Calculated properties

transition-state theory on rev-vdW-DF2//r2SCAN+rVV10 predicts that the reaction AlMe3 → C3H8Al* + H* (by C-H scission; AlMe3 = trimethylaluminium) at a full inhibitor layer of aniline (bound by aniline → C6H6N* + ½ H2; 1.9 per nm²) on bare ruthenium(0001) (1.57 nm² cell, gas at 10 Pa) (remark: not checked against measurements; an unconfirmed saddle; assumes that the H is carried off; other bonds change too; with estimated vibrations) has a log10(net TOF / s⁻¹) at 150 °C, without competing reactions of 4.5, a log10(net TOF / s⁻¹) at 250 °C, without competing reactions of 4.4 and a log10(net TOF / s⁻¹) at 350 °C, without competing reactions of 4.4.
HSE gives the In–vacancy pair moving on the Si sublattice in diamond cubic Si (path: the lowest for long-range travel, charge 0) (remark: the same calculation in r2SCAN missed its lab check) a migration volume (positive if pressure raises the barrier) of 1.4 Å³, a rate of change of the diffusion barrier with equibiaxial tensile strain in the (001) plane, lowest value over orientations of -27 meV/%, a highest slope of migration energy vs. tensile biaxial strain in the (001) plane among hop orientations of 5 meV/%, a (∂E_m/∂ε)_min over orientations, uniaxial stress along [110], tension positive of -85 meV/% and a max. dE_m/dε over orientations (uniaxial stress ∥ [110], tensile ε > 0) of 85 meV/%.
r²SCAN gives an O atom (bonded to 1 In, 1 Ga and 1 Zn at 1.79 to 2.14 Å) in amorphous InGaZnO4 of low density (5.24 g/cm³) (defect-free, quenched sample 8) (remark: such values missed their lab check; a learned potential made the glass) a C_Q (e²qQ/h) of ¹⁷O of 4.05 MHz and an EFG asymmetry parameter η of 0.87.
r2SCAN ΔSCF on r2SCAN+rVV10 geometries predicts that a C atom (bonded to N and 2 C; one of 2 alike) of intact adsorbed benzotriazole on HfO₂ (amorphous, 6.7 surface OH per nm²) (coverage 0.84 per nm²) (remark: not checked against measurements; one small patch, and a learned potential made the glass) has a core-level C 1s binding-energy shift (relative to C bonded to N and 2 C in gaseous benzotriazole, 1.38, 1.40 and 1.41 Å from its heavy neighbours) of -0.53 eV, an initial-state part of the C 1s shift (relative to C bonded to N and 2 C in gaseous benzotriazole, 1.38, 1.40 and 1.41 Å from its heavy neighbours) of 0.66 eV and a final-state (screening) part of the C 1s shift (relative to C bonded to N and 2 C in gaseous benzotriazole, 1.38, 1.40 and 1.41 Å from its heavy neighbours) of -1.19 eV.
r2SCAN+rVV10 predicts that one CH4 molecule in low-density amorphous SiO₂ (at one cell's lowest site, centred 3.45 Å from the nearest atom of the undisturbed glass, closest contact H to O 2.93 Å, at rest) (remark: the glass is a bond-switching model) has a total Bader charge of the molecule of 0.00 e, a longest intramolecular bond length of 1.093 Å, a displacement of the most displaced atom of the amorphous host of 0.02 Å and an energy cost of deforming the glass of 0.00 eV.
r²SCAN predicts that hexagonal GaN (P6₃mc) (wurtzite structure, in shear on (11-20) along [0001], other stresses relaxed) has a minimum phonon frequency over q-points commensurate with a small supercell at a shear strain of 21% (excluding acoustic modes at Γ, imaginary given as negative) of 2.70 THz and a minimum phonon frequency over q-points commensurate with a small supercell at a shear strain of 31.5% (excluding acoustic modes at Γ, imaginary given as negative) of 1.63 THz.
scalar-relativistic CCSD(T) gives the Ca–Pb pair (neutral atoms, isolated) (lowest electronic state found, relative to the separate atoms) (remark: not checked against measurements) a pair potential V(r) at r = 0.45 Å of 3085.7 eV, a pair potential V(r) at r = 0.5 Å of 2255.6 eV, a pair potential V(r) at r = 0.6 Å of 1286.1 eV, a pair potential V(r) at r = 0.7 Å of 755.4 eV, a pair potential V(r) at r = 0.8 Å of 461.1 eV and a pair potential V(r) at r = 0.9 Å of 294.4 eV.
ωB97X-D3(BJ) gives gaseous AlCl3(NH3)⁺ (doublet, cation of: amminetrichloroaluminium) a widest angle at aluminum between Al–Cl and Al–N bonds of 109 deg.
r2SCAN with HSE06 band edges + a polaron self-interaction correction gives interstitial Si in B-Ta₂O₅ (remark: a lower state may be missing; an unsure finite-size correction; the host's gap is unsure) a (4+/3+) defect level above the top of the valence band of 3.75 eV and a (4+/3+) defect level below the bottom of the conduction band of 0.99 eV.
optB86b-vdW predicts that a parallel bilayer of SnS2 in AbC CaB stacking (sites lettered from the bottom, anions in capitals) (remark: not checked against measurements; sensitive to the choice of valence shells) has an energy difference ΔE from the AbC AbC configuration of 83.51 meV per unit cell and an interlayer separation measured between the facing planes of atoms of 3.673 Å.
B3LYP-D4/C-PCM with 12 explicit outer waters predicts that aqueous [Cu(C2H4NO2)(OH)(H2O)2] (square pyramidal, doublet, ligand bound by 1 amine N and 1 carboxyl O; ligand, in any protonation state: glycinate) has a mean copper–carboxyl oxygen bond length of 2.005 Å, an average Cu–N(amine) bond length of 2.019 Å, an average Cu–O(hydroxide) bond length of 1.943 Å, a mean Cu–O(water) bond distance of 2.194 Å, a number of H-bonds donated to outer-shell waters of 6 and a total number of HBs accepted from the outer solvating waters of 6.
a mean-field microkinetic model on RPBE//rev-vdW-DF2 (worse than guessing on published processes) predicts that the Ta(N(CH₃)₂)5/purge/SiH₂Cl₂/purge thermal ALD process for TaSi₂ on TaSi₂(10-12) (Si termination) (doses: 10 Pa for 2 s then 100 Pa for 10 s, with 5 s purges) (remark: this model missed its lab check; the model has no sink for the precursor's carbon, so any that stays limits growth; no growth of TaSi2; that may be false, as this functional puts deposition too far uphill) has a net Si deposition per ALD cycle at 100 °C of 0.00 atoms/nm², a net Ta deposition per ALD cycle at 100 °C of 0.00 atoms/nm², a net Si deposition per ALD cycle at 200 °C of 0.00 atoms/nm², a net Ta deposition per ALD cycle at 200 °C of 0.00 atoms/nm², a net Si deposition per ALD cycle at 300 °C of 0.00 atoms/nm² and a net Ta deposition per ALD cycle at 300 °C of 0.00 atoms/nm².
PBEsol ΔSCF on r2SCAN+rVV10 geometries predicts that a Si atom (in SiH2; bonded to 2 H, and to 4 Mo of the surface) of the adsorbed product of the step SiH3* → SiH2* + H* (earlier: SiH4 dissociates at its bond to H) on clean (110) surface of molybdenum (coverage 0.89 per nm²) (remark: not checked against measurements; the product may have lower forms) has a ΔBE(Si 2p3/2) vs. Si bonded to 4 H in gas-phase SiH₄, after adding the work function Φ of the adsorbate-free surface of -3.07 eV.